First-principles data

| Crystal | Symmetry | Case | Theory | Remark | Result |
|---|---|---|---|---|---|
| monoclinic ZrO2 | P21/c | Te-for-O substitution, charge +2, on the O site with 3 Zr at 2.05 to 2.16 Å, atom: Zr with 6 O at 2.03 to 2.29 Å and 1 Te at 2.63 Å, 2.5 Å from the defect | r²SCAN ΔSCF | such values missed their lab check, which had only other elements | initial-state contribution to the Zr 3d core-level shift relative to the perfect crystal 0.10 eV |
| orthorhombic-phase (100) Hf0.5Zr0.5O2 on top of a-SiO2 | - | Zr atom (bonded to 6 O at 2.07 to 2.28 Å; 2.2 Å from the defect's centre; 4.0 Å into the orthorhombic Hf0.5Zr0.5O2 from the interface) at an O vacancy (charge +1; spin moment 1 μB; 4.5 Å into the orthorhombic Hf0.5Zr0.5O2 from the interface) in a stack | PBEsol ΔSCF on HSE06 geometries | atoms' shifts narrowly missed their lab check; one small model of the interface; the alloy is an ordered stand-in | Zr 3d initial-state shift referenced to the same atom without the defect 0.06 eV |